First-principles data

Formula & Symmetry & System & Method & Remark & Isotropic ²⁹Si hyperfine coupling a [MHz] & Axial ²⁹Si hyperfine coupling b (A∥ = a + 2b) [MHz] \\
\hline
4H-SiC & P63mc & Ti on Si's site next to interstitial C, 4H polytype, charge -1, spin 1/2, on the quasi-cubic site of Si, about Cs symmetry, nucleus: Si with 4 C at 1.85 to 1.90 Å, 2.89 Å from the atom with the most spin, mean of 2 alike & PBEsol on HSE06 geometries & the isotropic part lacks core polarization & -25.0 & -0.80 \\